Calculated properties

Crystal & Space group & Theory & 450 nm reflectance [%] & 550 nm reflectance [%] & 633 nm reflectance [%] & 650 nm reflectance [%] \\
\hline
SmIr3B2 & P6/mmm & DFT (r2SCAN) & 47 & 56 & 55 & 54 \\